DFT results

* LiTi2O4 [#141], silver substitutional on lithium (Ag_Li), 1/4 substitution: DFT-LDA (remark: doubtful: it includes the strain energy of another functional's geometry) substitutional energy 4.45 eV